DFT results

hexagonal Ru₃Ge (P6₃/mmc) by DFT (r2SCAN) => computed electronic band gap 0.00 eV
monoclinic Ca₃(AsO₄)₂ (C2/c) by DFT (r2SCAN) => computed electronic band gap 4.96 eV
monoclinic Ag₃Al₅S₉ (P2₁) by hybrid DFT (HSE06) => computed electronic band gap 3.04 eV
tetragonal K₂ZnSi₄ (P-4m2) by hybrid DFT (HSE06) => computed electronic band gap 1.73 eV
trigonal Tl₂Te (P-3m1) by hybrid DFT (HSE06) => computed electronic band gap 0.32 eV
rhombohedral Ca₂AuO₂Cl (R-3m) by hybrid DFT (HSE06) => computed electronic band gap 4.03 eV
LiSrAl2N3 (C2/m) by hybrid DFT (HSE06) => computed electronic band gap 4.20 eV
monoclinic CsHf₆O₁₁N (C2/c) by DFT (r2SCAN) => computed electronic band gap 4.76 eV
Fe3Rh4Al (Im-3m) by DFT (r2SCAN) => computed electronic band gap 0.00 eV
orthorhombic CdZn₂F₆ (Pnma) by hybrid DFT (HSE06) => computed electronic band gap 5.55 eV
rhombohedral Be₇O₆S (R3) by hybrid DFT (HSE06) => computed electronic band gap 6.57 eV
LaSmO3 (P-3m1) by r²SCANh (remark: 4f levels left out) => computed electronic band gap 5.17 eV
rhombohedral Sr₆GeSiN₆ (R-3), NSP calculation by DFT (r2SCAN) => computed electronic band gap 0.31 eV
monoclinic CdIn₃GeN₅ (P2₁) by DFT (r2SCAN) => computed electronic band gap 0.48 eV
Bi2Pt2O7 (Fd-3m) by DFT (r2SCAN) => computed electronic band gap 1.02 eV
Na2Pb2TeSe2 (R-3m) by an optimally tuned hybrid with spin-orbit coupling => computed electronic band gap 1.24 eV